[DFT (r2SCAN)] AgH₂SO₅ in P1̄, no. 2 (remark: doubtful: the cells may be in different spin or electronic states, so their differences needn't come from the stated change): calculated widest gap in the density of states around EF = 3.984 eV
[DFT (r2SCAN)] KMnO₄ (001) in Pnma, no. 62, 11.1 Å film: E_vac − E_VBM = 7.9 eV
[DFT-PBEsol] WAu (110) in Pm3̄m, no. 221, 13.6 Å film: E_vac − EF = 5.1 eV
[GW (G₀W₀@r²SCAN)] Ba₂MgF₆ in P3̄m1, no. 164, O_F, 1 in 18: calculated HOMO-LUMO energy gap ΔEHL = 5.276 eV
[DFT (r2SCAN)] BaCuSn (010) in C2/m, no. 12, 4.4 Å film: average DOS within approximately ±0.2 eV of the Fermi level = 0.550 states/eV per atom
[DFT-PBEsol] Hf₂N in P3̄m1, no. 164: V/N = 15 Å³/atom
[HSE06@PBE] HfZrSn2O8 in Pm, neutral O vacancy (next to 2 Sn and 1 Zr), 24-atom cell: calculated widest gap in the density of states around EF = 2.335 eV, calculated HOMO-LUMO energy gap ΔEHL = 2.335 eV
[MVS] L12 Fe₃Ge, Ag_Ge, 25% Ag: average DOS within approximately ±0.4 eV of the Fermi level = 0.626 states/eV per atom, spin polarization near the Fermi level = -49.66 %, total magnetic moment per cell = 31.39 Bohr magnetons, maximum site-projected spin moment = 2.720 Bohr magnetons
[DFT-PBEsol] V₂W in P6₃/mmc, no. 194: V/N = 14 Å³/atom
[r²SCAN+D3(BJ)] HfSeTe in Pm, no. 6, sheet, 2 layers: cleaving energy = 0.3 J/m²
[DFT (r2SCAN)] La₈CuSn₂ (010) in P1̄, no. 2, 19.3 Å film: γ_surf = 0.9 J/m²
[PBEsol+SOC] FeHgO in C2/m: magnetic moment = 1.0 Bohr magnetons per atom
[hybrid DFT (HSE06)] KNa2VSe4, (100) film, about 11 Å thick (on the ordered crystal's own axes): calculated bandgap energy = 1.9 eV
[DFT (LDA)] Pd₇ZnAs₂Te₂ in I4/mmm, no. 139: average DOS within approximately ±0.4 eV of the Fermi level = 0.420 states/eV per atom
[PET-OMAD-S (machine-learned potential)] Li₃Zn₅Ag₆ in Amm2, no. 38: formation energy = -0.1 eV/atom
[HSE06+D3(BJ)] ZrIBr₂ in Amm2, no. 38, Te_Br (site 1 of 3), 1 in 16 (remark: doubtful: it includes the strain energy of another functional's geometry): substitution energy = 1.4 eV
[DFT (r2SCAN)] Ni₄AuIn in F4̄3m, no. 216 (remark: not the ground state; doubtful): a = 6.781 angstrom
[PBEsol+D3(BJ)] Bi₂SbAs₅Te₆ in Pm, no. 6 (remark: doubtful: it includes the strain energy of another functional's geometry): enthalpy of mixing ΔH_mix from the Pm end members Bi₃As₅Te₆ and Sb₃As₅Te₆ = 0.522 meV/atom
[HSEsol] MgY3C in Pm-3m, neutral Mg vacancy, 40-atom cell: average DOS within approximately ±0.4 eV of the Fermi level = 0.664 states/eV per atom
[r²SCAN+SOC] CdHg₄ZnS₆ (010) in Cm, no. 8, 12.2 Å film (remark: doubtful: it includes the strain energy of another functional's geometry): γ_surf = 0.2 J/m²
[DFT (r2SCAN)] CaLa₂Cu₂O₆ (101) in I4/mmm, no. 139, 7.4 Å film: nearest-neighbor distance averaged over all atoms = 2.104 angstrom, slab thickness between the outermost nuclei = 6.917 angstrom, minimum atomic pair distance r_min = 1.881 angstrom
[DFT-PBEsol] Ca₃Al₂Si₂ (010) in Immm, no. 71, 4.5 Å film: calculated bandgap energy = 0.0 eV
[DFT (LDA)] RuB₂, (110) film, about 7 Å thick, with C for the outermost B: E_vac − EF = 5.7 eV
[DFT (r2SCAN)] NaIrS₂ in P3̄m1, no. 164: CBM effective mass = 0.41 mₑ
[DFT-PBEsol] BaAgSn (100) in P4/nmm, no. 129, 12.2 Å film: γ_surf = 0.6 J/m²
[DFT (r2SCAN)] InGa₆P₇ in R3, no. 146, V_Ga⁰ (site 2 of 2), 28-atom cell (remark: doubtful: the moment doesn't fit the electron count, so bands are partly filled on this k-mesh): total magnetic moment per cell = 2.785 Bohr magnetons, maximum site-projected spin moment = 0.391 Bohr magnetons
[SOGGA] Ca₄Cu₃AgTe₄F₄ in I4̄2m, no. 121: CBM effective mass = 0.21 mₑ
[TPSS] C54 TiGe2 in Fddd: average DOS within approximately ±0.4 eV of the Fermi level = 0.378 states/eV per atom
[hybrid DFT (HSE06)] ScAgS₂ in P3m1, no. 156: G_VRH = 23.48 GPa, Young's modulus (Voigt–Reuss–Hill average) = 63.43 GPa, single-crystal elastic constant C11 = 112.7 GPa, single-crystal elastic constant C12 = 44.49 GPa, single-crystal elastic constant C13 = 51.15 GPa, single-crystal elastic constant C33 = 119.9 GPa
[HSE03] Pd₃CuSe₆ in R3, no. 146, S_Se (site 1 of 2), 1 in 24: average DOS within approximately ±0.4 eV of the Fermi level = 0.345 states/eV per atom
[HISS] K2Pb2Ge2O7 in P-3, (10-10) surface, 15.0 Å film: EA = 1.8 eV
[r²SCAN+rVV10] Pb₃Zn₂S₂Te₃ (010) in Cm, no. 8, 4.1 Å film: EA = 3.4 eV